[PW91] InCu3O2 in R-3m: density of states within about 0.4 eV of the Fermi level = 0.107 states/eV per atom
[rev-vdW-DF2] GeBi2Sb2Te7 in P3m1, neutral antimony-on-bismuth antisite defect (site 1 of 2), 36-site supercell, all Δμ = 0 relative to the elemental phases: formation energy = 0.2 eV